Compound, Space group, Case, Theory, Remark, Result
Ag₂AuPd₅, No. 55, -, HISS, -, electronic density of states near the Fermi level (within about 0.4 eV) 0.519 states/eV per atom
Cu₂Sb₂S₅, No. 12, "2D sheet, 1 monolayer", mBEEF, -, work function φ 6.19 eV
Ga₅In₂Sb₇, No. 119, "zinc dopant on a gallium site (site 1 of 3), 1 in every 10 substituted", HSE06, -, ΔE_sub 0.61 eV
Z-phase TaCrN, P4/nmm, -, MACE-MPA-0 (machine-learned potential), -, modulus of rigidity (Hill average) 122.5 GPa; E_Hill 318.8 GPa; c11 501.7 GPa; c12 231.1 GPa; c13 167.8 GPa; c33 339.6 GPa
V₂Ta₃C₅, -, "thin film exposing the (100) face, around 9 Å thick, {211} surface in the parent cubic setting, substitutional Hf on the outermost Ta sites", r²SCAN, -, work function φ 3.63 eV
Rh₅V₄, No. 139, "(100) slab, thickness t = 8.0 Å", LDA, -, work function φ 4.28 eV
FeLaSi₂, No. 63, "(001) slab, thickness t = 10.0 Å", SCAN+rVV10, doubtful: it includes the strain energy of another functional's geometry, γ_surf 1.55 J m-2
Al₈Ga₃InAs₁₂, No. 8, -, LDA, -, hole conductivity effective mass (directional harmonic mean) 0.173 m0
Sc₅SbTe₄, No. 87, "(100) slab, thickness t = 9.2 Å", HISS, doubtful: it includes the strain energy of another functional's geometry, γ_surf 0.59 J m-2
B1 PuTe, -, -, PBEsol, -, magnetization M 2.90 μB/atom
Bi₅SbS₉, No. 8, -, PBE0, -, theoretical energy band gap 1.77 eV
VSiTe, No. 129, "2D sheet, 3L", r²SCAN, -, work function φ 4.55 eV
Zr₂Hf₂O, No. 123, "neutral hafnium monovacancy (12-fold site), supercell size: 40 atoms", rev-vdW-DF2, -, electronic density of states near the Fermi level (within about 0.4 eV) 0.843 states/eV per atom
Ta₂O₃, No. 148, -, r²SCAN, -, hole conductivity effective mass (directional harmonic mean) 1.569 m0
ZrNi₂Ge₂, No. 139, "silicon dopant on a germanium site, 1 in every 10 substituted", r2SCAN+rVV10+SOC, -, electronic density of states near the Fermi level (within about 0.4 eV) 0.621 states/eV per atom
Zn₂CaP₂, No. 164, "selenium dopant on a phosphorus site, 1 in every 12 substituted", PBEsol, -, ΔE_sub 0.14 eV
Cu₂Ba₂O₃, -, "thin film exposing the (100) face, approximately 13 Å thick, indexed in the ordered unit cell, with Sr on the outermost Ba sites", SG4, -, E_vac − E_CBM 2.16 eV
NbIrB3, Cmcm, "(001) surface, 9.5 Å film", mBEEF, -, work function φ 5.25 eV
CuZrBr6, C2, "neutral Zr vacancy, 32-atom cell, from the pure elements", rVV10, -, E_form 8.58 eV
Cd₂Na₂AsP, No. 115, -, PBEsol, -, volume 22.0 Å³/atom
ZnCdMgS₃, No. 186, -, r2SCAN+SOC, doubtful: it includes the strain energy of another functional's geometry, formation energy from the elements -1.14 eV atom⁻¹
Cs4Ca4AsPSb2, I4mm, -, HSE06, -, volume 40.0 Å³/atom
TaSn3S8, P-3m1, -, r2SCAN+D3(BJ), -, electronic density of states near the Fermi level (within about 0.4 eV) 0.175 states/eV per atom
zinc-blende ZnS, No. 216, "platinum dopant on a zinc site, 1 in every 16 substituted", HSE06, -, total magnetic moment per cell 2 μ_B; largest atomic spin magnetic moment 1.015 μ_B
InLa₂Ge, No. 38, "(110) slab, thickness t = 9.4 Å", LDA, -, electronic density of states near the Fermi level (within about 0.2 eV) 0.982 states/eV per atom
Ti2V2GeSi, P4mm, "W substituting for V, 1 in 8", r²SCAN, -, cell length c 6.992 Å; average of the 8 shortest interatomic distances from the doping site 2.574 Å; relative variation of the volume per atom 0.753 %
Fe₃Mn, No. 123, -, LDA (VWN), -, electronic density of states near the Fermi level (within about 0.4 eV) 1.202 states/eV per atom; spin polarisation near the Fermi level 36.68 %; largest atomic spin magnetic moment 2.250 μ_B
In₂Po₅, No. 12, "2D sheet, 1 monolayer", rVV10, -, m_e* 0.10 m0
Sn₂Cu₃Pd₂Co, No. 47, -, BEEF-vdW, -, electronic density of states near the Fermi level (within about 0.4 eV) 0.598 states/eV per atom
Ti₃ZrMg₄O₁₂, No. 2, -, HSE06, -, hole conductivity effective mass (directional harmonic mean) 0.783 m0
SnAgNb₄C₂, No. 187, "(112̄0) slab, thickness t = 6.3 Å", r²SCAN, -, electronic density of states near the Fermi level (within about 0.2 eV) 0.609 states/eV per atom
Ta2Nb2As7P, P1, -, TM, doubtful: it includes the strain energy of another functional's geometry, alloy formation enthalpy from the Cm parent compounds TaNbAs₄ and TaNbP₄ 7.284 meV atom⁻¹